Computed values

We ran DFT-PBEsol on a two-dimensional crystal of PbSe (lead monoselenide) and found that its electron affinity is 3.27 eV. We ran DFT-PBEsol on a sheet of WMoS4 (+1% biaxial strain in its plane) and found that its electron affinity is 4.20 eV. When a two-dimensional crystal of Sn3PbO4 (uniaxial strain of +1.6% in the sheet plane, transverse to the shortest primitive vector, no Poisson relaxation) is calculated with DFT-PBE (remark: doubtful), the electron affinity is 2.53 eV. We ran PBE0@PBE on a sheet of InGaS2 (+0.5% uniaxial strain along a shortest lattice vector) and found that its electron affinity is 3.85 eV. When a two-dimensional crystal of MnNiCl4 (lattice parameters set to CdNiCl4 values) is calculated with r2SCAN+rVV10, the electron affinity is 5.15 eV. When a sheet of SnAsSe3 (+4.8% uniaxial strain in its plane, at right angles to a shortest lattice vector, other dimensions held) is calculated with HSE03, the electron affinity is 4.70 eV. When a two-dimensional crystal of PtPdS4 is calculated with DFT-PBE, the electron affinity is 5.12 eV. We ran PBE0@PBE on a sheet of Sn2PtSSe5 (+1.5% biaxial strain in its plane) (remark: doubtful) and found that its electron affinity is 4.28 eV. We ran DFT-HSE06 on a sheet of Mo2Se2STe (remark: doubtful) and found that its electron affinity is 3.39 eV. We ran DFT-PBEsol on a two-dimensional crystal of BiSbS3 (remark: doubtful) and found that its electron affinity is 5.26 eV. We ran revTPSS on a two-dimensional crystal of Hf2Se3S (uniaxial ε = -1.6% along the shortest lattice translation) and found that its electron affinity is 5.09 eV. We ran DFT-PBE on a two-dimensional crystal of GaS (gallium monosulfide) and found that its electron affinity is 3.80 eV. When a sheet of Bi2S3 (+2% biaxial strain in its plane) is calculated with DFT-r2SCAN, the electron affinity is 5.50 eV. When a two-dimensional crystal of SnSe (stannous selenide) (in-plane strain: +0.75%, biaxial) is calculated with PW91, the electron affinity is 3.71 eV. We ran HSE06@PBE on a two-dimensional crystal of WO2 (tungsten(IV) oxide) and found that its electron affinity is 4.47 eV. We ran HSE06@PBE on a two-dimensional crystal of Ge2SeTe and found that its electron affinity is 3.36 eV.